Computed values

| Crystal | Symmetry | Case | Method | Remark | Result |
|---|---|---|---|---|---|
| Pt3Ga | - | (101) film, about 9 Å thick, with Co for the outermost Pt | GGA-PBEsol | - | near-Fermi-level density of states (DOS, window half-width ≈ 0.2 eV) 1.029 states/eV per atom; DOS spin polarization near E$_F$ -56.50 %; maximum spin magnetic moment on a single atom 1.851 μ_B |
| PtRh$_2$V$_3$(110) slab | P4/mmm | 7.6 Å thick | HSE | - | near-Fermi-level density of states (DOS, window half-width ≈ 0.2 eV) 0.731 states/eV per atom |
| IrPd2Sn4 | R-3m | (11-20) surface, 10.5 Å film | r2SCAN+SOC | - | near-Fermi-level density of states (DOS, window half-width ≈ 0.2 eV) 0.436 states/eV per atom |
| Ag$_3$GaMgZn(001) slab | P2$_1$/m | 8.9 Å thick | r2SCAN+SOC | - | near-Fermi-level density of states (DOS, window half-width ≈ 0.2 eV) 0.299 states/eV per atom |
| Cr$_2$V$_3$W$_3$ | - | film with its surfaces parallel to the (010) planes, ~8 Å slab cut parallel to {110} of the tetragonal parent structure, with Ta occupying the outermost V sites | r²SCAN | doubtful | near-Fermi-level density of states (DOS, window half-width ≈ 0.2 eV) 0.773 states/eV per atom |
| AgCu$_4$Zn$_5$(110) slab | P4/mmm | 6.0 Å thick | SG4 | - | near-Fermi-level density of states (DOS, window half-width ≈ 0.2 eV) 0.358 states/eV per atom |
| Mn2Ga5 | - | (100) film, about 9 Å thick, with Sn for the outermost Ga | GGA-PBEsol | - | near-Fermi-level density of states (DOS, window half-width ≈ 0.2 eV) 0.553 states/eV per atom; DOS spin polarization near E$_F$ -1.85 %; maximum spin magnetic moment on a single atom 2.580 μ_B |
| Ag5SF4 | I4/m | (110) surface, 11.0 Å film | OFR2 | - | near-Fermi-level density of states (DOS, window half-width ≈ 0.2 eV) 0.448 states/eV per atom |
| Au5Ag4Ge | P4/mmm | (101) surface, 8.6 Å film | MS-B86bl | - | near-Fermi-level density of states (DOS, window half-width ≈ 0.2 eV) 0.329 states/eV per atom |
| Pt3TeS2Se3 | Cm | - | BEEF-vdW | - | near-Fermi-level density of states (DOS, window half-width ≈ 0.2 eV) 0.152 states/eV per atom |
| Al$_5$CuRu$_4$ | - | film with its surfaces parallel to the (110) planes, ≈9-Å-thick layer, film plane {310} in the underlying cubic frame, outermost Ru exchanged for Ir | BEEF-vdW | - | near-Fermi-level density of states (DOS, window half-width ≈ 0.2 eV) 0.552 states/eV per atom |
| Ag$_3$MnS$_4$(100) slab | I$\bar{4}$2m | 11.2 Å thick | LDA | - | near-Fermi-level density of states (DOS, window half-width ≈ 0.2 eV) 0.307 states/eV per atom; DOS spin polarization near E$_F$ 95.58 %; maximum spin magnetic moment on a single atom 2.446 μ_B |
| IrMo | - | film with its surfaces parallel to the (110) planes, ≈10-Å-thick layer, film plane {100} in the underlying cubic frame, outermost Ir exchanged for Rh | vdW-DF3-opt2 | - | near-Fermi-level density of states (DOS, window half-width ≈ 0.2 eV) 1.045 states/eV per atom |
| BaCu$_2$Si(100) slab | Pmmn | 12.5 Å thick | vdW-DF3-opt2 | doubtful | near-Fermi-level density of states (DOS, window half-width ≈ 0.2 eV) 0.405 states/eV per atom |
| Al$_2$Ir$_3$Mo(110) slab | P4/mmm | 6.1 Å thick | LDA | - | near-Fermi-level density of states (DOS, window half-width ≈ 0.2 eV) 0.763 states/eV per atom |
| NbCu2 | P6/mmm | (10-11) surface, 10.5 Å film | HSE | - | near-Fermi-level density of states (DOS, window half-width ≈ 0.2 eV) 0.325 states/eV per atom |
| HfO$_4$W(100) slab | P4/nmm | 7.1 Å thick | r²SCAN | doubtful: the cells may differ in a second way, such as a distortion that only some of them made, so their differences needn't come from the stated change | near-Fermi-level density of states (DOS, window half-width ≈ 0.2 eV) 0.231 states/eV per atom |
| ScHf3Pt2 | - | (110) film, about 8 Å thick (on the ordered crystal's own axes), with Y for the outermost Sc | mBEEF | - | near-Fermi-level density of states (DOS, window half-width ≈ 0.2 eV) 0.867 states/eV per atom |
| AgIn$_2$Sr(11$\bar{2}$0) slab | R$\bar{3}$m | 7.0 Å thick | GGA-PBEsol | - | near-Fermi-level density of states (DOS, window half-width ≈ 0.2 eV) 0.649 states/eV per atom |
| Y3Pd2Sn3 | P-62m | (10-10) surface, 6.5 Å film | HSE | doubtful | near-Fermi-level density of states (DOS, window half-width ≈ 0.2 eV) 0.652 states/eV per atom |
| AsSc$_4$Se$_4$ | I4/m | - | GGA-PBEsol | - | near-Fermi-level density of states (DOS, window half-width ≈ 0.2 eV) 0.282 states/eV per atom; Hill shear modulus 45.97 GPa; Young's modulus E in the Hill approximation 112.6 GPa; second-order elastic constant C$_{11}$ 146.1 GPa; second-order elastic constant C$_{12}$ 24.39 GPa; second-order elastic constant C$_{13}$ 25.05 GPa |
| BPd$_6$Zn$_2$ | Fm$\bar{3}$m | - | WC | - | near-Fermi-level density of states (DOS, window half-width ≈ 0.2 eV) 0.424 states/eV per atom |
| Al$_3$Cu$_2$HfNiSc$_2$ | Amm2 | - | optB86b-vdW | - | near-Fermi-level density of states (DOS, window half-width ≈ 0.2 eV) 0.529 states/eV per atom |
| AgAuSr(11$\bar{2}$0) slab | P$\bar{6}$m2 | 9.4 Å thick | HSE | - | near-Fermi-level density of states (DOS, window half-width ≈ 0.2 eV) 0.240 states/eV per atom |